InZrHf (P4/nmm, #129) | PET-OMat-S (machine-learned potential) | volume 23.4 Å³/atom
mercury(II) molybdate (C2/c, #15) | DD-RSH-CAM | calculated band gap 4.52 eV
ZnMgGeSe4 (I-4, #82) | PET-MAD-S 1.6 (machine-learned potential) | bulk modulus 34 GPa
SnAl3Pd2 (Pn-3m, #224) | HSE06 hybrid DFT | transverse speed of sound in a polycrystal 2.506 km/s | elastic Debye temperature 318.0 K
AuPS2 (Cm, #8), uniaxial [001] strain of +2.4% | r2SCAN+D3(BJ) | lowest optical phonon at the zone centre (negative if imaginary) 92.58 cm⁻¹
Pt2SSe3 (Cm) | rVV10 | density of states within about 0.2 eV of the Fermi level 0.188 states/eV per atom
AlRuW (I4mm, #107) | DFT (PBEsol) | volume 14.1 Å³/atom
RuLiF6 (P312, #149) | HSE06 hybrid DFT | calculated band gap 3.53 eV
Mo3Ta2 (Fmmm, #69) | DFT (PBEsol) | elastic Debye temperature 357.6 K
ZnCsAs (C2/m, #12), 4 GPa | r2SCAN meta-GGA | lattice constant a 13.78 Å | lattice constant b 4.106 Å | lattice constant c 6.202 Å | density 5.309 g/cm³ | mean distance to the nearest neighbour 2.765 Å | shortest distance from As to its first shell of neighbours 2.388 Å
Sn4N4At3Br (Fmm2, #42) | r2SCAN+D3(BJ) | density 7.034 g/cm³ | mean distance to the nearest neighbour 2.401 Å | lattice constant a 7.460 Å | lattice constant b 8.220 Å | lattice constant c 19.11 Å | mean distance from the Sn site to its 4 nearest neighbours 2.181 Å
ThNa2As2 (P-3m1, #164), (11-20) biaxial strain, ε = -1.2% | DFT (PBEsol) | volume 25.4 Å³/atom
wurtzite cadmium sulfide, biaxially strained by +1.5% in the (11-20) plane, cell otherwise fixed | DFT-LDA | calculated smallest direct gap 0.771 eV; vs expt.: unstrained CdS (P63mc): band gap 2.4 eV (295 K)
MgAg2SiS4 (I-42m) | HSE06 hybrid DFT | calculated smallest direct gap 2.729 eV
SrLaYAg (P4mm) | optPBE-vdW | lowest optical phonon at the zone centre (negative if imaginary) 61.59 cm⁻¹
SnGe (P-6m2, #187), uniaxial [0001] strain of -2% | GFN1-xTB (tight binding) | energy relative to the unstrained cell 3.069 meV/atom | uniaxial stress, positive in tension -1.774 GPa
CaSe (P63/mmc) | HSE03 | calculated band gap 3.24 eV; vs expt.: CaSe (phase not stated): band gap 3.85 eV (2 K, indirect, X-Γ)
indium(III) telluride (P2_1/m, #11) | DFT (PBEsol) | lowest optical phonon at the zone centre (negative if imaginary) 17.22 cm⁻¹
SnRu2Cr (R-3m, #166) | PBEsol+DMFT | largest lasting moment of a d shell in the paramagnet 2.689 μB | largest instantaneous moment of a d shell 3.074 μB
Ag2TlNaTe2 (P-3m1, #164) | WC | volume 27.0 Å³/atom
IrCo3Sc2 (R-3m, #166) | DFT (PBEsol) (remark: without LO-TO splitting) | top optical phonon 318 cm-1
Al2Ni3ZnTi2 (P-4m2, #115) | MACE-MPA-0 (machine-learned potential) | lowest optical phonon at the zone centre (negative if imaginary) 45.07 cm⁻¹
NiTaB4 (Cmmm, #65) | r2SCAN meta-GGA | calculated band gap 0.00 eV
Na2KCsC4 (Pmm2, #25) | HSE06 hybrid DFT (remark: doubtful: it includes the strain energy of another functional's geometry) | energy of mixing from KNaC2 and CsNaC2 in the Pmmn structure 15.87 meV/atom
PdPtTi (P4/nmm, #129) | SG4 | energy of formation -0.73 eV/atom
PtPdSr2H8 (C2/m, #12) | r2SCAN+SOC | volume 12.3 Å³/atom
MoWV6 (P4/mmm, #123) | DFT (PBEsol) | volume 13.5 Å³/atom
cobalt diselenide (Pnnm, #58), with the lattice vectors of CoTe2 | DFT (PBEsol) | mean distance to the nearest neighbour 2.538 Å | mean distance from the Se site to its 3 nearest neighbours 2.560 Å
InMgZr2 (Cmmm, #65) | HSE06 hybrid DFT (remark: doubtful: it includes the strain energy of another functional's geometry) | energy of formation -0.19 eV/atom
GaIn5As2Sb4 (C2, #5) | r2SCAN meta-GGA | energy of formation -0.27 eV/atom
B2 RuTi, +6.75% shear, axes [001] and [110] | HSE06 hybrid DFT | lowest optical phonon at the zone centre (negative if imaginary) 213.9 cm⁻¹
Zn3HgMg2Se6 (P3m1, #156) | PET-OMat-S (machine-learned potential) | energy of formation -0.78 eV/atom